Within EAM (force field), Al2Cu3Ag3 (space group R-3m) (under biaxial strain of -3.6% in the (0001) plane, other dimensions fixed) is found to have an energy relative to the unstrained cell of 27.42 meV/atom and a mean in-plane stress, positive in tension of -8.738 GPa.
In4PAs2Sb (space group R3m) ((0001)-plane biaxial strain: +2%) was studied in SevenNet-l3i5 (machine-learned potential), where its energy relative to the unstrained cell equals 6.400 meV/atom and its mean in-plane stress, positive in tension equals 1.641 GPa.
TiZrBa2O6 (space group Pmm2) ((010)-plane biaxial strain: +1%) was studied in PBE, where its energy relative to the unstrained cell equals 1.904 meV/atom and its mean in-plane stress, positive in tension equals 2.349 GPa.
In3Al5P2As2Sb4 (space group Cm) (under biaxial strain of +1.6% in the (010) plane, other dimensions fixed) was studied in PET-OMAD-S (machine-learned potential), where its energy relative to the unstrained cell equals 5.524 meV/atom and its mean in-plane stress, positive in tension equals 2.008 GPa.
CrFeSiGe (space group P21) ((100)-plane biaxial strain: -0.5%) was studied in MACE-MPA-0 (machine-learned potential), where its energy relative to the unstrained cell equals 0.516 meV/atom and its mean in-plane stress, positive in tension equals -1.355 GPa.
Within LDA, O3-sodium cobalt oxide (-4.5% axial strain in the [0001] direction) is found to have an energy relative to the unstrained cell of 12.36 meV/atom and a uniaxial stress, positive in tension of -9.746 GPa.
Within PET-OMAD-S (machine-learned potential), TiPdSi2 (space group P21/m) (+2.4% biaxial strain in the (100) plane, other dimensions held) is found to have an energy relative to the unstrained cell of 14.96 meV/atom and a mean in-plane stress, positive in tension of 6.529 GPa.
A nanosheet of Sn2TiS6 (ε_biax = -0.75% in plane) was studied in PBEsol, where its energy relative to the unstrained cell equals 1.544 meV/atom and its mean in-plane stress, positive in tension equals -0.695 N/m.
Within revTPSS, Sn2GeSi (space group Pmm2) (-2.25% axial strain in the [100] direction) is found to have an energy relative to the unstrained cell of 5.743 meV/atom and a uniaxial stress, positive in tension of -1.853 GPa.
Within LAK, Sn4PbSe5 (space group I4/mmm) ((001)-plane biaxial strain: -0.8%) is found to have an energy relative to the unstrained cell of 1.431 meV/atom and a mean in-plane stress, positive in tension of -0.940 GPa.
Within PET-OMAD-S (machine-learned potential), anti-CdI2-type dititanium oxide (space group P-3m1) ((0001)-plane biaxial strain: -1.5%) is found to have an energy relative to the unstrained cell of 5.252 meV/atom and a mean in-plane stress, positive in tension of -4.781 GPa.
Hg3SSeTe (space group P3m1) (+1.6% biaxial strain in the (0001) plane, other dimensions held) was studied in PET-OMat-S (machine-learned potential), where its energy relative to the unstrained cell equals 4.313 meV/atom and its mean in-plane stress, positive in tension equals 1.333 GPa.
ZnCd2SeTe2 (space group P3m1) (under biaxial strain of +1.6% in the (10-10) plane, other dimensions fixed) was studied in PET-OMAD-S (machine-learned potential), where its energy relative to the unstrained cell equals 4.908 meV/atom and its mean in-plane stress, positive in tension equals 1.574 GPa.
Within MACE-MPA-0 (machine-learned potential), ZnCdGeO4 (space group Imma) ((010)-plane biaxial strain: +0.5%) is found to have an energy relative to the unstrained cell of 0.437 meV/atom and a mean in-plane stress, positive in tension of 1.152 GPa.
Within PBE, B2 ZnAu (space group Pm-3m) ((001)-plane biaxial strain: +2%) (remark: doubtful) is found to have an energy relative to the unstrained cell of -1.154 meV/atom.
ZrTiO4 (zirconium titanate) (space group Pmma) (-1.5% axial strain in the [010] direction) was studied in rigid-ion Morse (force field), where its energy relative to the unstrained cell equals 3.479 meV/atom and its uniaxial stress, positive in tension equals -5.767 GPa.
HfNF (space group P-1) (+2% biaxial strain in the (001) plane) was studied in PBE, where its energy relative to the unstrained cell equals 5.830 meV/atom and its mean in-plane stress, positive in tension equals 3.538 GPa.
delafossite CuInO2 (space group R-3m) (+1% biaxial strain in the (10-10) plane) was studied in PBEsol, where its energy relative to the unstrained cell equals 2.136 meV/atom.
Within PET-OMAD-S (machine-learned potential), Ga3In2AlN6 (space group Cm) (+0.5% axial strain in the [100] direction) is found to have an energy relative to the unstrained cell of 0.209 meV/atom and a uniaxial stress, positive in tension of 1.065 GPa.
Within MACE-MPA-0 (machine-learned potential), Cu2AlGaO4 (space group P-3m1) (-1% biaxial strain in the (0001) plane) is found to have an energy relative to the unstrained cell of 1.818 meV/atom and a mean in-plane stress, positive in tension of -2.813 GPa.
Within SevenNet-l3i5 (machine-learned potential), SnNi3PbS2 (space group R-3m) (under biaxial strain of +2.4% in the (0001) plane, other dimensions fixed) is found to have an energy relative to the unstrained cell of 8.967 meV/atom and a mean in-plane stress, positive in tension of 3.199 GPa.
CdAuP3 (space group C2/m) (-3% biaxial strain in the (010) plane) was studied in WC (remark: doubtful: it includes the strain energy of another functional's geometry), where its energy relative to the unstrained cell equals 14.31 meV/atom.
Within PET-MAD-S 1.6+D3(BJ) (machine-learned potential), a nanosheet of Sb2SSeI2 (ε_biax = +3% in plane) is found to have an energy relative to the unstrained cell of 4.400 meV/atom and a mean in-plane stress, positive in tension of 0.700 N/m.
A nanosheet of ReVSe2S2 (uniaxial strain of +0.5% in the sheet plane, transverse to the shortest primitive vector) was studied in PET-OMAD-S+D3(BJ) (machine-learned potential), where its energy relative to the unstrained cell equals 0.288 meV/atom and its uniaxial stress, positive in tension equals 0.577 N/m.
AlCuAgPt (space group Pmmm) ((001)-plane biaxial strain: -1%) was studied in PET-MAD-S 1.6 (machine-learned potential), where its energy relative to the unstrained cell equals 2.145 meV/atom and its mean in-plane stress, positive in tension equals -2.432 GPa.
In4NPAs2 (space group Pm) (uniaxial strain ∥ [010]: +2.4%, transverse dimensions constant) was studied in PET-OMAD-S (machine-learned potential), where its energy relative to the unstrained cell equals 4.564 meV/atom and its uniaxial stress, positive in tension equals 2.451 GPa.
Al5GaP3Sb3 (space group Cm) (-1% axial strain in the [010] direction) was studied in LDA, where its energy relative to the unstrained cell equals 0.732 meV/atom and its uniaxial stress, positive in tension equals -0.958 GPa.
Within GFN1-xTB (tight binding), Ga6AsN5 (space group P31m) ((0001)-plane biaxial strain: +0.8%) is found to have an energy relative to the unstrained cell of 1.040 meV/atom and a mean in-plane stress, positive in tension of 1.429 GPa.
Within PET-OMat-S (machine-learned potential), wurtzite SiGe (space group P63mc) (+1.6% biaxial strain in the (10-10) plane) is found to have an energy relative to the unstrained cell of 5.526 meV/atom and a mean in-plane stress, positive in tension of 2.504 GPa.
W4S5Se3 (space group Pm) (+1% biaxial strain in the (001) plane) was studied in PET-OMAD-S+D3(BJ) (machine-learned potential), where its energy relative to the unstrained cell equals 3.145 meV/atom and its mean in-plane stress, positive in tension equals 2.857 GPa.
Mg2HgSeTe2 (space group P3m1) ((0001)-plane biaxial strain: +2.4%) was studied in PBE+D3(BJ), where its energy relative to the unstrained cell equals 7.606 meV/atom and its mean in-plane stress, positive in tension equals 1.587 GPa.
Within PBEsol, Sn3SiO8 (space group P2) (+2% axial strain in the [100] direction) is found to have an energy relative to the unstrained cell of 2.401 meV/atom and a uniaxial stress, positive in tension of 3.789 GPa.